With PET-OMat-S (machine-learned potential), we obtain for La3Y3Mg2InAl3 (space group Imm2) a cell volume per atom of 27.1 Å³ per atom.